DFT results

| compound | case | method | remark | E$_{B}$(O 1s) (adsorbate-free surface E$_{vac}$ = 0, calibrated to one experimental line) [eV] | E$_{B}$(O 1s) − E$_{B}$(substrate O 1s) [eV] | O 1s BE shift from the substrate line (initial-state part only) [eV] | final-state contribution to the O 1s core-level shift relative to the substrate peak [eV] |
|---|---|---|---|---|---|---|---|
| amorphous SiO2 with 4.1 OH per nm² | O atom (in C2F3O2; bonded to C, and to Si of the surface) of the adsorbed product of the step OH* + CF3COOH → O2CCF3* + H2O, coverage 0.69 per nm² | r2SCAN ΔSCF on r2SCAN+rVV10 geometries | its lab check passed, but had no case like this; one small patch, and a learned potential made the glass; the surface is metastable, as it has a lower form; the product may have lower forms | 539.82 | 1.61 | 1.44 | 0.17 |